{"compound": "AsP3", "system": "Se substituting for As in a sheet, 1 in 12", "method": "PBEsol", "substitution energy [eV]": 0.82}
{"compound": "WMoS2Se2", "system": "Cl substituting for S (next to 2 Mo and 1 W) in a sheet, 1 in 12", "method": "r2SCAN", "remark": "doubtful", "substitution energy [eV]": 1.17}